[rev-vdW-DF2] a single Ni adatom on TiN(111), with a full layer of O in the places of the next N (remark: the same calculation in r2SCAN+rVV10 missed its lab check on barriers; an idealized termination): hopping diffusion barrier in the easiest direction = 0.463 eV
[PBEsol] Pt/1T-HfS₂ monolayer (single adatom) (remark: the same calculation in r2SCAN+rVV10 missed its lab check on barriers): hopping diffusion barrier in the easiest direction = 0.666 eV
[r2SCAN+rVV10] single adatom of Zn on a one-layer-thick MoTe₂ sheet (remark: this method missed its lab check on barriers): hopping diffusion barrier in the easiest direction = 0.037 eV
[HSE06//r2SCAN+rVV10] Mn adatom on bare MgO(100) (remark: the same calculation in r2SCAN+rVV10 missed its lab check on barriers): hopping diffusion barrier in the easiest direction = 0.590 eV
[RPBE] a single Y adatom on Mo(110) (remark: the same calculation in r2SCAN+rVV10 missed its lab check on barriers): hopping diffusion barrier in the easiest direction = 0.187 eV
[r2SCAN+rVV10] Nb adatom on Ag(100) (remark: this method missed its lab check on barriers): hopping diffusion barrier in the easiest direction = 0.582 eV, barrier for exchange with a surface atom = 0.565 eV
[rev-vdW-DF2] a single Si adatom on bare ZrN(100) (remark: the same calculation in r2SCAN+rVV10 missed its lab check on barriers; the program warned about an electronic state): hopping diffusion barrier in the easiest direction = 1.808 eV
[HSE06//r2SCAN+rVV10] a single In adatom on bare Si(100), with buckled dimers (p(2×2)) (remark: the same calculation in r2SCAN+rVV10 missed its lab check on barriers; may depend on the cell and k-mesh): hopping diffusion barrier in the easiest direction = 0.308 eV, hopping diffusion barrier in the second easiest direction = 0.308 eV
[r2SCAN+rVV10] a single Co adatom on Al(111) under 3% of biaxial compression (remark: not checked against measurements; the adatom is metastable, as it's lower once it enters or rearranges the surface; functionals disagree on its spin): hopping diffusion barrier in the easiest direction = 0.124 eV
[RPBE] a single F adatom on Pt(111) (remark: the same calculation in r2SCAN+rVV10 missed its lab check on barriers; the program warned about an electronic state): hopping diffusion barrier in the easiest direction = 0.250 eV
[r2SCAN+rVV10] lone Rh adatom on Rh(111) capped with one pseudomorphic Co monolayer (remark: not checked against measurements; it's partly embedded in the top layer; the added element's arrangement is assumed): hopping diffusion barrier in the easiest direction = 0.176 eV
[RPBE] lone Co adatom on the Ir-alloyed Ru(0001) surface, with Ir in 25% of top-layer sites (remark: not checked against measurements; the added element's arrangement is assumed): hopping diffusion barrier in the easiest direction = 0.230 eV
[rev-vdW-DF2] Cl adatom on bare TaC(100) (remark: the same calculation in r2SCAN+rVV10 missed its lab check on barriers): hopping diffusion barrier in the easiest direction = 0.468 eV
[r2SCAN+rVV10] Mn adatom on Cu(110) (remark: this method missed its lab check on barriers): hopping diffusion barrier in the easiest direction = 0.140 eV, hopping diffusion barrier in the second easiest direction = 1.063 eV, barrier for exchange with a surface atom = 0.248 eV
[r2SCAN+rVV10] Mn adatom on Pd(100) (remark: this method missed its lab check on barriers; the slab's magnetism may be an artefact): hopping diffusion barrier in the easiest direction = 0.758 eV, barrier for exchange with a surface atom = 0.886 eV
[r2SCAN+rVV10] a single Ti adatom on Ni(111) under 1.5% of biaxial compression (remark: not checked against measurements): hopping diffusion barrier in the easiest direction = 0.097 eV
[r2SCAN+rVV10] single Ir adatom on Ir(111) at an C coverage of 0.25 ML (remark: not checked against measurements; the search for paths was incomplete; a lower route may have been missed; the added element's arrangement is assumed): hopping diffusion barrier in the easiest direction = 1.762 eV
[PBEsol] single adatom of Cu on a one-layer-thick WS₂ sheet (remark: the same calculation in r2SCAN+rVV10 missed its lab check on barriers): hopping diffusion barrier in the easiest direction = 0.286 eV
[RPBE] S adatom on W(100) (remark: the same calculation in r2SCAN+rVV10 missed its lab check on barriers): hopping diffusion barrier in the easiest direction = 0.549 eV, hopping diffusion barrier in the second easiest direction = 0.638 eV
[r2SCAN+rVV10] Zr adatom on bare GaN(101̄0) (remark: this method missed its lab check on barriers; the adatom is metastable, as it's lower once it enters or rearranges the surface; assumes that the spin changes freely along the path): hopping diffusion barrier in the easiest direction = 1.291 eV, hopping diffusion barrier in the second easiest direction = 3.511 eV
[RPBE] a single V adatom on Zn(0001) (remark: the same calculation in r2SCAN+rVV10 missed its lab check on barriers): hopping diffusion barrier in the easiest direction = 0.378 eV
[HSE06//r2SCAN+rVV10] lone Na atom adsorbed on H-covered Ge(100)-2×1 (two H per dimer, one on each Ge atom) (remark: the same calculation in r2SCAN+rVV10 missed its lab check on barriers; it lies within the top layers, so is no ordinary adatom; may depend on the cell and k-mesh): hopping diffusion barrier in the easiest direction = 0.023 eV, hopping diffusion barrier in the second easiest direction = 0.276 eV
[rev-vdW-DF2] isolated Au atom adsorbed on graphene at +3% biaxial strain (remark: the same calculation in r2SCAN+rVV10 missed its lab check on barriers): hopping diffusion barrier in the easiest direction = 0.039 eV
[rev-vdW-DF2] O adatom on bare GaAs(110) (remark: the same calculation in r2SCAN+rVV10 missed its lab check on barriers; the saddle lies beneath the surface): hopping diffusion barrier in the easiest direction = 1.664 eV, hopping diffusion barrier in the second easiest direction = 1.835 eV